Calculated properties

HgZnSeTe (R3m); revPBE; theoretical minimum direct energy gap: 0.169 eV
Cd2Se2TeZn (P3m1), (11-20) surface, film thickness 8.8 Å; r²SCAN; average distance from each atom to its closest neighbor: 2.544 Å; geometric slab thickness excluding atomic radii: 6.929 Å; minimum nearest-neighbour distance: 2.387 Å
MoN2Ti (P3m1), O substituting for N (site 2 of 4), x_O = 6.25%; r²SCAN; spin polarisation in the vicinity of the Fermi level: -10.07 %
CGe3Si2 (Cm), neutral Ge vacancy (site 2 of 6), pure-element reservoirs, 36-atom supercell; GGA-PBEsol; formation energy E_f: 1.18 eV
C2CrTi (R-3m), neutral antisite Ti on the Cr sublattice, pure-element reservoirs, 28-atom supercell; LDA (remark: doubtful: it includes the strain energy of another functional's geometry); formation energy E_f: -1.97 eV
Cl6Cs2GaLi (R-3m); r²SCAN+D3(BJ); electron band mass: 0.87 m_e
Co, (0001) film, about 12 Å thick, with Ir for the outermost Co; GGA-PBEsol; density of electronic states g(E) within roughly 0.2 eV on either side of the Fermi level: 1.039 states/eV per atom; spin polarisation in the vicinity of the Fermi level: -21.38 %; highest spin magnetic moment among all atomic sites: 1.701 μB
Al8Co3Fe4Ni (Pm-3m); PET-OMat-S (machine-learned potential); isotropic aggregate VS: 4.377 km/s; θD^el: 635.9 K
alpha-quartz-type carbon dioxide, (0001) surface, film thickness 6.1 Å; HSE06@PBE; E_vac − E_CBM: 3.33 eV
Ag (C2/m); GGA-PBE; density of electronic states g(E) within roughly 0.2 eV on either side of the Fermi level: 0.273 states/eV per atom; mean Fermi velocity ⟨vF⟩: 13.92 10⁵ m/s
yttrium orthoaluminate (YAlO3) (R-3c), (11-20) surface, film thickness 5.3 Å; GGA-PBEsol; IP: 6.32 eV
potassium iodide (KI) (Pm-3m), (110) surface, film thickness 6.1 Å; PET-MAD-S 1.6 (machine-learned potential); surface formation energy: 0.15 J m⁻² [expt.: KI (Fm-3m): surface energy 0.139 J/m² ((001) face, extrapolated to 0 K, cleavage or contact angle)]
As6Ga5In (P31m), (10-10) surface, film thickness 12.1 Å; HSE06@PBE; theoretical band gap Eg: 1.78 eV
Fe2As (P4/nmm), (001) surface, 17.3 Å film; GGA-PBEsol; average distance from each atom to its closest neighbor: 2.377 Å; geometric slab thickness excluding atomic radii: 14.94 Å; minimum nearest-neighbour distance: 2.330 Å
Cd3SeS2 (Imm2), (100) surface, 4.2 Å film; r²SCAN+D3(BJ); IP: 6.14 eV
HfMoN2 (P-6m2); PET-MAD-S 1.6 (machine-learned potential); formation enthalpy: -1.05 eV/atom